Crystal	Symmetry	System	Theory	Computed Eg [eV]
SnPtS2Se2	P-3m1	(0001)-plane biaxial strain: +1%	rVV10	0.0